When ordered In₀.₂Ga₀.₈As₀.₂P₀.₈ (#82) is calculated with r²SCAN (remark: doubtful: it includes the strain energy of another functional's geometry), the ΔH_mix relative to InGa₄As₅ (I-4) and InGa₄P₅ (I-4) is 0.601 meV atom⁻¹.